* calcium scandium germanide CaScGe2 [Amm2]: DFT (PBEsol) lowest zone-centre optic mode frequency (negative when imaginary) 91.01 cm^-1, e-ph coupling constant 0.353, electron MFP at 300 K 5.338 nm
* manganese gallium nitride (Mn3GaN) [Pm-3m]: DFT (PBEsol) (remark: doubtful: the cells may be in different spin or electronic states, so their differences needn't come from the stated change) lowest zone-centre optic mode frequency (negative when imaginary) 180.5 cm^-1
* InAl3P3Sb [P3m1]: MACE-MPA-0 (machine-learned potential) lowest zone-centre optic mode frequency (negative when imaginary) 50.56 cm^-1
* intermetallic Pd7Ag [Fm-3m]: GFN1-xTB (tight binding) lowest zone-centre optic mode frequency (negative when imaginary) 90.59 cm^-1
* zinc hexafluorotitanate (ZnTiF6) [Fm-3m]: DFT (r2SCAN) lowest zone-centre optic mode frequency (negative when imaginary) -44.04 cm^-1, ε∞ (isotropic average) 2.367, static refractive index n(0) averaged over directions 1.538, optical anisotropy Δn (ne − no) 0.000
* α-Ga2O3 [R-3c]: DFT (PBEsol) lowest zone-centre optic mode frequency (negative when imaginary) 150.8 cm^-1, isotropic average of the lattice thermal conductivity tensor at 300 K 14.38 W/(m·K), lattice contribution to the thermal conductivity normal to the c axis at 300 K 13.54 W/(m·K), phonon thermal conductivity along the c-axis at 300 K 16.06 W/(m·K), κl,avg (300 K, no isotope scattering) 14.50 W/(m·K) [expt.: Ga2O3 (β, C2/m): thermal conductivity = 0.2 W/(cm K), thermal conductivity = 21 W/(m K)]
* barium thallium selenide BaTl2Se4 [Cccm]: DFT (PBEsol) lowest zone-centre optic mode frequency (negative when imaginary) 25.47 cm^-1
* Ga7As6P [I-4m2]: DFT (r2SCAN) lowest zone-centre optic mode frequency (negative when imaginary) 51.21 cm^-1, isotropic average of the lattice thermal conductivity tensor at 300 K 31.38 W/(m·K), lattice contribution to the thermal conductivity normal to the c axis at 300 K 35.93 W/(m·K), κl,avg (300 K, no isotope scattering) 32.03 W/(m·K)
* PdGeTe [F-43m]: DFT (PBEsol) lowest zone-centre optic mode frequency (negative when imaginary) 121.5 cm^-1, electron MFP at 300 K 21.20 nm
* 2H-tantalum disulfide [P63/mmc]: rev-vdW-DF2 lowest zone-centre optic mode frequency (negative when imaginary) 25.69 cm^-1
* Cs2SeCl4Br2 [I4/mmm], +3% (001) biaxial strain: DFT (r2SCAN) lowest zone-centre optic mode frequency (negative when imaginary) 39.54 cm^-1, ε∞ (isotropic average) 3.405, static refractive index n(0) averaged over directions 1.845, optical anisotropy Δn (ne − no) 0.103
* SiBr2Cl [C2/m], at 0.5 GPa: rVV10 lowest zone-centre optic mode frequency (negative when imaginary) 25.20 cm^-1
* cesium mercury tin selenide Cs2HgSnSe4 [I-4]: PET-OMAD-S (machine-learned potential) lowest zone-centre optic mode frequency (negative when imaginary) 22.37 cm^-1
* Y2SSe2 [Immm]: PET-OMAD-S (machine-learned potential) lowest zone-centre optic mode frequency (negative when imaginary) 90.52 cm^-1
* intermetallic Y6Zn3AlGa2 [Immm], [001] axis strained uniaxially by +1.2%: DFT (PBEsol) lowest zone-centre optic mode frequency (negative when imaginary) 54.67 cm^-1
* intermetallic Ca2CoPt3 [R-3m]: PET-OMat-S (machine-learned potential) (remark: not the ground state) lowest zone-centre optic mode frequency (negative when imaginary) 79.79 cm^-1